Crystal, Case, Method, Result
gaseous CrO2Br2⁺, "doublet, rearranged, cation of: dibromodioxochromium", ωB97X-D3(BJ), lowest Hirshfeld spin population on one O atom -0.17; highest Hirshfeld spin population on one O atom -0.01; lowest Hirshfeld spin population on one Br atom -0.06; highest Hirshfeld spin population on one Br atom 0.01
gaseous MeOCH2CH2OMe⁺, "doublet, cation of: 1,2-dimethoxyethane", ωB97X-D3(BJ), lowest Hirshfeld spin population on one O atom 0.25; highest Hirshfeld spin population on one O atom 0.29; lowest Hirshfeld spin population on one CH2 group 0.18; highest Hirshfeld spin population on one CH2 group 0.19